Calculated properties

## monoclinic NaHSe in P2_1/m
GGA-PBEsol results
lowest q = 0 optical phonon frequency ν_opt (minus sign if imaginary): 47.45 1/cm
relative permittivity ε_r (electronic contribution, averaged over directions): 4.109
directionally averaged long-wavelength refractive index: 2.027

## orthorhombic SbPO4 in Cmcm
DFT-LDA results
lowest q = 0 optical phonon frequency ν_opt (minus sign if imaginary): -34.62 1/cm

## triclinic SnC2N2S2 in P-1
rVV10 results
lowest q = 0 optical phonon frequency ν_opt (minus sign if imaginary): 39.79 1/cm

## V3Mo3Al2C4 in P3m1
PET-MAD-S 1.6 (machine-learned potential) results
lowest q = 0 optical phonon frequency ν_opt (minus sign if imaginary): 66.48 1/cm

## tetragonal SrAl2S4 in I422
r2SCAN meta-GGA results
lowest q = 0 optical phonon frequency ν_opt (minus sign if imaginary): 63.29 1/cm
relative permittivity ε_r (electronic contribution, averaged over directions): 4.230
directionally averaged long-wavelength refractive index: 2.057
birefringence Δn (n_e − n_o): 0.104

## W2RuNi in Pmm2, +2% uniaxial strain along [001], other dimensions held
GGA-PBEsol results
lowest q = 0 optical phonon frequency ν_opt (minus sign if imaginary): 77.81 1/cm

## orthorhombic TaIrZn in Imm2, constrained to the TaIrAu lattice
HSE06 hybrid DFT results
lowest q = 0 optical phonon frequency ν_opt (minus sign if imaginary): 82.94 1/cm

## rhombohedral Nb2AuC in R-3m
HSE06 hybrid DFT results
lowest q = 0 optical phonon frequency ν_opt (minus sign if imaginary): 75.29 1/cm

## orthorhombic Mg3TaN3 in Cmcm, +1% isotropic strain within the (100) plane
r2SCAN meta-GGA results
lowest q = 0 optical phonon frequency ν_opt (minus sign if imaginary): 51.96 1/cm

## tetragonal Mg2SnGeP4 in I-4
GGA-PBEsol results
lowest q = 0 optical phonon frequency ν_opt (minus sign if imaginary): 88.89 1/cm
relative permittivity ε_r (electronic contribution, averaged over directions): 9.622
Tr(κ_L)/3 at 300 K: 13.14 W/(m K)
in-plane (⊥ c) lattice thermal conductivity at 300 K: 12.72 W/(m K)
c-axis lattice thermal conductivity at 300 K: 13.97 W/(m K)
directionally averaged lattice thermal conductivity at 300 K without isotope scattering: 13.68 W/(m K)

## LiAg2SbS4 in I-4, +0.5% uniaxial strain along [110]
PET-OMat-S (machine-learned potential) results
lowest q = 0 optical phonon frequency ν_opt (minus sign if imaginary): 31.04 1/cm

## Rb2AcBiS4 in P2/m
r2SCAN meta-GGA results
lowest q = 0 optical phonon frequency ν_opt (minus sign if imaginary): -46.32 1/cm
relative permittivity ε_r (electronic contribution, averaged over directions): 5.229
directionally averaged long-wavelength refractive index: 2.287

## hexagonal CaHgO2 in P6_3/mmc
HSE06 hybrid DFT results
lowest q = 0 optical phonon frequency ν_opt (minus sign if imaginary): 29.33 1/cm

## rhombohedral Lu3MoO6 in R-3
PET-OMat-S (machine-learned potential) results
lowest q = 0 optical phonon frequency ν_opt (minus sign if imaginary): 89.79 1/cm

## CrB-type TaB, [100]–[010] shear strain: +3%
HSE06 hybrid DFT results
lowest q = 0 optical phonon frequency ν_opt (minus sign if imaginary): 165.5 1/cm

## tetragonal SrAuIn2Ge in I4mm, uniaxial strain ε = +1% along [110]
GGA-PBEsol results
lowest q = 0 optical phonon frequency ν_opt (minus sign if imaginary): 51.63 1/cm

## orthorhombic Cu2Si in Immm
GGA-PBEsol results
lowest q = 0 optical phonon frequency ν_opt (minus sign if imaginary): 148.3 1/cm
dimensionless electron–phonon coupling λ_el-ph: 0.416
mean free path l_e of conduction electrons at 300 K: 11.45 nm

## CuAu-ordered CuInS2 in P-4m2
PET-OMat-S (machine-learned potential) results
lowest q = 0 optical phonon frequency ν_opt (minus sign if imaginary): 63.89 1/cm

## tetragonal MgPbSeS in I4_1md
r2SCAN meta-GGA results
lowest q = 0 optical phonon frequency ν_opt (minus sign if imaginary): -125.0 1/cm

## tetragonal BeHgSi2P4 in I-4
GGA-PBEsol results
lowest q = 0 optical phonon frequency ν_opt (minus sign if imaginary): 83.97 1/cm
relative permittivity ε_r (electronic contribution, averaged over directions): 11.98
Tr(κ_L)/3 at 300 K: 15.34 W/(m K)
in-plane (⊥ c) lattice thermal conductivity at 300 K: 16.03 W/(m K)
directionally averaged lattice thermal conductivity at 300 K without isotope scattering: 15.53 W/(m K)
directionally averaged long-wavelength refractive index: 3.462

## monoclinic Na6H4IBr in C2/m
HSE06 hybrid DFT results
lowest q = 0 optical phonon frequency ν_opt (minus sign if imaginary): 49.24 1/cm

## tetragonal MnAgZnIn in P4mm
GGA-PBEsol results
remark: doubtful: it relaxed to a cell whose proportions differ from the given one's by over 8%
lowest q = 0 optical phonon frequency ν_opt (minus sign if imaginary): 77.66 1/cm

## rhombohedral CaTaN2 in R-3m
r2SCAN meta-GGA results
lowest q = 0 optical phonon frequency ν_opt (minus sign if imaginary): 162.4 1/cm

## rhombohedral Pb3MgSe2Te2 in R3m, +1% isotropic strain within the (10-10) plane
r2SCAN meta-GGA results
lowest q = 0 optical phonon frequency ν_opt (minus sign if imaginary): 32.82 1/cm

## rhombohedral ordered PbS0.6Se0.4 in R-3m
r2SCAN meta-GGA results
lowest q = 0 optical phonon frequency ν_opt (minus sign if imaginary): 23.73 1/cm

## tetragonal Sc2MnAuC in P4/mmm, P = 4 GPa
HSE06 hybrid DFT results
remark: not the ground state
lowest q = 0 optical phonon frequency ν_opt (minus sign if imaginary): 87.05 1/cm

## tetragonal Pd5Pb7 in I4mm
SevenNet-l3i5 (machine-learned potential) results
lowest q = 0 optical phonon frequency ν_opt (minus sign if imaginary): 28.06 1/cm

## Li2MgZnH6 in R3, at 6 GPa
GGA-PBEsol results
lowest q = 0 optical phonon frequency ν_opt (minus sign if imaginary): 152.2 1/cm
relative permittivity ε_r (electronic contribution, averaged over directions): 5.288
directionally averaged long-wavelength refractive index: 2.300
birefringence Δn (n_e − n_o): 0.036

## monoclinic Pd6AgAu3Sn2 in Cm
r2SCAN meta-GGA results
lowest q = 0 optical phonon frequency ν_opt (minus sign if imaginary): 46.36 1/cm

## SiC in P42/mnm
r2SCAN meta-GGA results
lowest q = 0 optical phonon frequency ν_opt (minus sign if imaginary): 154.9 1/cm

## In4NAs3 in Amm2, -0.75% biaxial strain in the (001) plane
HSE06 hybrid DFT results
lowest q = 0 optical phonon frequency ν_opt (minus sign if imaginary): 38.88 1/cm

## orthorhombic RuAuO3 in Pmmm
GGA-PBEsol results
lowest q = 0 optical phonon frequency ν_opt (minus sign if imaginary): 127.5 1/cm